Simulation summary

Crystal & System & Method & Remark & Result \\
\hline
a-HfO2 with 6.7 F/nm² & MoO2Cl2 adsorbed on a full inhibitor layer of (dimethylamino)trimethylsilane (bound by SiMe3(NMe2) + F* → C2H6N* + SiC3H9F; 2.5 per nm²), less one molecule per cell,, in-plane cell area 1.19 nm² & r2SCAN+rVV10 & not checked against measurements; one patch of a glass that a learned potential made; the slab has a lower form & non-dissociative adsorption energy (negative if bound) -1.43 eV \\
TiN(100) (clean surface) & reaction MoCl5 → MoCl4* + Cl* at a full inhibitor layer of p-toluidine (bound by toluidine → C7H8N* + ½ H2; 5.6 per nm²), 1.78 nm² surface unit cell, gas-phase pressure of 10 Pa & transition-state theory on rev-vdW-DF2//r2SCAN+rVV10 & not checked against measurements; from a constrained structure, not a true saddle; the top may be a constrained point on the way into the layer; with estimated vibrations & lg of the reactive collision probability at the surface at 400 °C -53.3 \\